Calculated properties

C-type La<sub>2</sub>O<sub>3</sub>, n-type conduction by r2SCAN with spin–orbit coupling → thermopower at 900 K for a doping level of 1e+18 cm⁻³ -598 uV/K, thermopower at 900 K for a doping level of 1e+19 cm⁻³ -400 uV/K, thermopower at 900 K for a doping level of 1e+20 cm⁻³ -210 uV/K, thermopower at 900 K for a doping level of 1e+21 cm⁻³ -63 uV/K
Li4NH (I41/a), electrons by HSE06 with spin–orbit coupling → thermopower at 900 K for a doping level of 1e+18 cm⁻³ -598 uV/K, thermopower at 900 K for a doping level of 1e+19 cm⁻³ -403 uV/K, thermopower at 900 K for a doping level of 1e+20 cm⁻³ -234 uV/K, thermopower at 900 K for a doping level of 1e+21 cm⁻³ -151 uV/K